DFT results

According to r2SCAN meta-GGA, the Ge(Si)–O(N) complex in β-Si3N4 (charge -1, on the N site with 3 Si at 1.73 Å, atom: O with 2 Si at 1.63 to 1.64 Å, part of the defect) has a ground-state Bader charge of O of -1.64 e.
At the PBEsol ΔSCF on r²SCAN+rVV10 geometries level, a Cl atom (bonded to Hf, and to Ru of the surface; one of 2 alike) of intact adsorbed HfCl4 on Ru(0001) with one hcp-bound O atom per four top-layer Ru atoms (2×2 periodicity) (coverage = 0.99/nm2) (remark: its lab check passed, but had no case like this) shows a Cl 2p3/2 binding energy (referenced to the Fermi level, calibrated to one measured line) of 198.64 eV.
According to rev-vdW-DF2 with HSE06 band edges, the point defect Co(Mg) in rock-salt MgO (μi = μi(pure element) for every species) (remark: not checked against measurements) has an energy of defect formation with the Fermi level at the gap centre of 4.48 eV and a ground-state defect charge for EF − EV = Eg/2 of 0.00 e.
According to HSE06 on r²SCAN+rVV10 geometries, orthorhombic CaZrO3 in Pnma has a computed bandgap energy of 5.68 eV.
According to ωB97M-V//ωB97X-D3(BJ), the gas-phase reaction BCl3 + HCOOH → BCl2OCHO + HCl (remark: this method missed its lab check on activation energies) has a ΔH‡ (298 K, singlet path, vs. separated reactants) of -9.2 kJ mol⁻¹.
At the HSE06-D3//r²SCAN+rVV10 level, aniline adsorbed on fluorinated bixbyite Y2O3(111), with 3.1 bridging F per nm² (undissociated, 0.52 molecules/nm²) (remark: not checked against measurements) shows an E_ads (negative for stable adsorption) of -1.98 eV.
At the CCSD(T)//ωB97X-D3(BJ) level, the gas-phase oxidative addition CuCl + SiH2Cl2 → Cu(SiH2Cl)Cl2 (remark: the same calculation in ωB97M-V missed its lab check on transition metals' reaction enthalpies; a large T1 diagnostic; a species has a lower, rearranged form; a species is a high-lying triplet, not what would really form) shows a reaction enthalpy ΔHr (298 K) of 209.5 kJ mol⁻¹.
According to ωB97X-D3(BJ), gaseous RuH(CO)3⁺ (singlet, cation of: tricarbonylhydridoruthenium) has a zero point energy (ZPE) of 0.931 eV, a min. harmonic vib. freq. of 81 cm-1 and a maximum harmonic wavenumber ν̃_max of 2317 cm-1.
At the ωB97M-V//ωB97X-D3(BJ) level, the gas-phase dissociation NbO(OMe)3⁻ → Nb(OMe)3 + O⁻ (remark: not checked against measurements) shows a dissociation energy at 0 K of 6.11 eV.
According to HSE06 ΔSCF on r²SCAN geometries, the Sn(Hf)–H(i) complex in m-HfO2 (charge +1, atom: Sn with 7 O at 2.02 to 2.35 Å, part of the defect) (remark: such values missed their lab check, which had only other elements) has a Sn 3d core-level shift with respect to Sn_Hf in the 0 charge state of 0.45 eV.
At the r2SCAN meta-GGA level, the 12 O atoms (those within 4 Å of the defect) at an O vacancy holding one H (charge +1; as H on metal; the missing O was bonded to 2 Ga and 1 Zn; nearest metals Ga at 1.8 Å, Zn at 2.0 Å, Ga at 2.8 Å, In at 2.9 Å and In at 3.4 Å) in InGaZnO4 with an amorphous structure (remark: not checked against measurements; a learned potential made the glass; includes a lasting rearrangement of the glass; without the cell's charged background, about 0.2 eV higher per unit of positive charge) shows a mean O 1s ΔBE (initial state, same atoms, defective minus defect-free) of 0.03 eV.
At the HSE06 + one-dimensional multiphonon theory level, the point defect Co(Ga) in hexagonal GaN (overall spin moment 4 μB when the defect charge is 0, 3 μB when it is -1) (remark: from an extrapolated curve; other routes probably dominate; such values missed their lab check badly, and real capture can be far faster) shows a direct NMP hole capture cross section, 300 K, charge state -1 of 3.5e-19 cm², a direct NMP hole capture cross section, 150 K, charge state -1 of 3.9e-19 cm², a direct NMP hole capture cross section, 450 K, charge state -1 of 5.6e-19 cm², a hole capture coefficient Cp at 300 K by direct multiphonon capture, initial charge state -1 of 3.5e-12 cm³/s and an activation energy of the hole capture cross section near 300 K for charge state -1 of 0.02 eV.
According to LAK on r²SCAN geometries, an O atom (bonded to 2 In and 1 Ga; 3.07 Å from the defect) at an O vacancy holding one H (charge -1; as H on metal; the missing O was bonded to 4 In; nearest metals In at 1.7 Å, In at 2.2 Å, In at 2.3 Å, In at 2.6 Å and In at 3.7 Å) in amorphous 5:1:6 indium-gallium-zinc oxide (remark: such values missed their lab check; a learned potential made the glass; it may ionize in a larger cell; metals trap two of the electrons, and in HSE06 such forms are almost never as stable as charge +1) has an electric quadrupole coupling constant C_Q of the O-17 nucleus of 2.37 MHz.
According to LAK + Boltzmann transport with a constant mean free path, Zr5Ni4Al in P4/m (r²SCAN geometry) (remark: not checked against measurements) has a Δρ⊥/ρ0 (orbital, averaged over three axes, Bλ = 100 T·nm) of 1.2 %, a Δρ⊥/ρ0 (orbital, averaged over three axes, Bλ = 1000 T·nm) of 39 %, a longitudinal Lorentz-force magnetoresistance Δρ/ρ0 (three-axis mean, B × mean free path = 100 T nm) of 0.58 % and a longitudinal Lorentz-force magnetoresistance Δρ/ρ0 (three-axis mean, B × mean free path = 1000 T nm) of 14 %.
At the LC-ωPBE-D3(BJ)/SMD//B3LYP-D4 level, the aqueous cleavage of the Si-O bond of Si(CH2Cl)(OH)2-OSiH3 (a cluster model of a low-k film or a silane's monolayer) by HF2⁻ (3 added explicit waters, c(etchant) = 1 mol/L, along the associative path) (remark: this method missed its lab check) shows a Gibbs free energy barrier at 25 °C (largest rise from the reactants or any preceding minimum) of 61.6 kJ mol⁻¹ and a lg(k/s⁻¹) per bond from Eyring theory at 25 °C and c(etchant) = 1 mol/L of 2.0.
According to PBE0-D3(BJ)//ωB97X-D3(BJ), CHBrI2 → CHI2 + Br (gas phase) (remark: not checked against measurements) has a dissociation energy at 0 K of 2.44 eV.
According to HSE06 on r²SCAN geometries, an O atom (bonded to 2 In and 2 Ga at 1.91 to 2.28 Å) in amorphous In-Ga oxide (In:Ga = 1:2) (defect-free, quenched sample 2) (remark: such values missed their lab check; a learned potential made the glass) has an electric quadrupole coupling constant C_Q of the O-17 nucleus of 2.49 MHz.
At the r2SCAN meta-GGA level, N_O defect near the interface between amorphous HfO2 and the amorphous InGaZn4O7 beneath it (2.7 angstroms inside the InGaZn4O7 (amorphous) from interface 1) (remark: one site in one model; shallow levels aren't counted; includes a wider rearrangement of the stack) shows a most stable defect charge state with the Fermi energy at the amorphous InGaZn4O7 valence-band edge of 3 e and an equilibrium charge state at EF = EC in a-InGaZn4O7 of -1 e.
At the DFT (PBEsol) level, the point defect C(i) in zinc-blende BP in F-43m (q = +1, 1 unpaired spin) (remark: from a small supercell, whose images affect the defect strongly) shows a dNN(C–B) of 1.44 Å, a k_stretch(C–B) for the nearest B of 31.7 eV/Å², a shortest C–P distance around C (×2) of 1.75 Å and a spring constant along the C–P axis for each of the 2 nearest P atoms of 17.8 eV/Å².
According to RPBE//rev-vdW-DF2, the reaction 6 Al(N(CH3)2)3(g) + 1/2 [ScBr3]2(g) → Al3Sc(s) + 3 AlBr(g) + 18 CH3NCH2(g) + 9 H2(g) (remark: this method missed its lab check, putting depositions too far uphill) has an electronic energy of reaction of 25.37 eV, a reaction Gibbs energy at 200 °C with all gaseous species at partial pressures of 1 bar of 5.18 eV, a reaction Gibbs energy at 300 °C with all gaseous species at partial pressures of 1 bar of 1.66 eV and a reaction Gibbs energy at 400 °C with all gaseous species at partial pressures of 1 bar of -1.88 eV.
At the PBEsol on HSE06 geometries level, the N(C)–H(i) complex in C in Fd-3m (charge +1, spin 1/2, about C3v symmetry, nucleus: C with 4 C at 1.53 to 1.56 Å, 2.53 Å from the atom with the most spin, mean of 6 alike) shows an A_iso(¹³C) of 6.05 MHz, a b(¹³C) (where A∥ = a + 2b) of 0.94 MHz and a net unpaired spin inside the atomic Voronoi polyhedron of 0.006 electrons.
According to r²SCAN-D4//ωB97X-D3(BJ), the gas-phase ion-pair formation e⁻ + nBuOH → nBu⁺ (rearranged) + OH⁻ + e⁻ (parent molecule: 1-butanol) (remark: not checked against measurements) has a thermodynamic energy threshold E_thr at 0 K of 9.17 eV.
At the ωB97M-V//ωB97X-D3(BJ) level, the gas-phase dissociative ionization e⁻ + Ru(CO)(PH3) → Ru(PH3)⁺ + CO + 2 e⁻ (remark: not checked against measurements; a ground state's spin is unsure) shows a thermodynamic energy threshold E_thr at 0 K of 8.12 eV.
According to TASK on r²SCAN geometries, diamond-structure Ge (Fd-3m) in which Ga replaces 0.463% of the atoms (N_Ga = 2.0×10²⁰ cm⁻³) (periodic dopants in charge state q = 0, undoped lattice parameters from r2SCAN, w/o SOC, CB edge taken as Ec(L)) (remark: the same calculation in HSE06 missed its lab check) has an increase in the optical gap ΔEg,opt (undoped host, rigid bands, equal hole density) of 0.332 eV, a conductivity effective mass of the undoped host with the same number of holes in the rigid-band model of 0.238 m_e and a rigid-band unscreened plasma energy of the pristine host at equal hole density of 1.08 eV.